When a C atom (bonded to 3 H and Al; C-Al 1.94 Å) of intact adsorbed AlMe2(OiPr) on dried amorphous SiO2, with strained, exposed Si and 1.4 free OH per nm² (coverage 0.69 per nm²) is calculated with PBEsol ΔSCF on r²SCAN+rVV10 geometries (remark: its lab check passed, but had no case like this; one small patch, and a learned potential made the glass; the surface is metastable, as it has a lower form; at best metastable, as a reacted form is lower), the C 1s core-level binding energy (CLBE, from the surface's pre-adsorption vacuum level, aligned to one measured peak) is 288.85 eV.